First-principles data

We ran HSE06 on CaZnSi (F-43m) and found that its average volume per atom is 22.6 Å³/atom.

We ran r²SCAN on Rh2FeIn (Fm-3m) and found that its average volume per atom is 14.9 Å³/atom.